Simulation summary

r²SCAN+rVV10 gives a (100)-oriented surface of LiRbBr2 (space group Immm) (10.7 Å thick) an E_vac − E_CBM of 1.58 eV.